When IrPtO4 (space group Cmmm) is calculated with MACE-MPA-0 (machine-learned potential), the formation energy from the elements is -0.8 eV atom⁻¹.
We ran DFT (PBE) on monoclinic Sb2SSeTe (space group P21/m) and found that its formation energy from the elements is -0.2 eV atom⁻¹.
We ran DFT-LDA on monoclinic In4TeSeS2 (space group Cm) (remark: doubtful: it includes the strain energy of another functional's geometry) and found that its formation energy from the elements is -0.5 eV atom⁻¹.
When monoclinic Pb3Se2Te (space group C2/c) is calculated with r2SCAN meta-GGA, the formation energy from the elements is -0.6 eV atom⁻¹.
When tetragonal NbP (space group I41md) is calculated with WC (remark: doubtful: it includes the strain energy of another functional's geometry), the formation energy from the elements is -1.1 eV atom⁻¹.
We ran PET-OMAD-S (machine-learned potential) on Nb3InN4 (space group Pm-3m) and found that its formation energy from the elements is -0.7 eV atom⁻¹.
We ran r2SCAN meta-GGA on monoclinic AuCoNi2Sn4 (space group P2/m) (remark: doubtful: it includes the strain energy of another functional's geometry) and found that its formation energy from the elements is -0.1 eV atom⁻¹.
When orthorhombic Ca12BiP2Sb3O3 (space group Fmm2) is calculated with DFT (PBE) (remark: doubtful: it includes the strain energy of another functional's geometry), the formation energy from the elements is -1.6 eV atom⁻¹.
We ran MACE-MPA-0 (machine-learned potential) on orthorhombic WP and found that its formation energy from the elements is -0.4 eV atom⁻¹.
When Zr3NbTi4Si8 (space group Pmm2) is calculated with r2SCAN meta-GGA (remark: doubtful: it includes the strain energy of another functional's geometry), the formation energy from the elements is -0.5 eV atom⁻¹.
We ran PBE+D3(BJ) on a nanosheet of rhombohedral BiSbTe3 (space group R-3m) (1 layer thick) and found that its formation energy from the elements is -0.1 eV atom⁻¹.
We ran PW91 on orthorhombic CdZnSeS (space group I212121) (remark: doubtful: it includes the strain energy of another functional's geometry) and found that its formation energy from the elements is -0.7 eV atom⁻¹.
When In5AlP6 (space group Pmm2) is calculated with r2SCAN meta-GGA, the formation energy from the elements is -0.4 eV atom⁻¹.
We ran r2SCAN+SOC on orthorhombic Sc2InN3 (space group Immm) (remark: doubtful: it includes the strain energy of another functional's geometry) and found that its formation energy from the elements is -1.4 eV atom⁻¹.
When CsPbBr2Cl (space group P4/mmm) is calculated with DFT (PBE), the formation energy from the elements is -1.5 eV atom⁻¹.
When tetragonal Sr2CuWO6 (space group I4/m) is calculated with vdW-DF-cx (remark: doubtful), the formation energy from the elements is -2.6 eV atom⁻¹.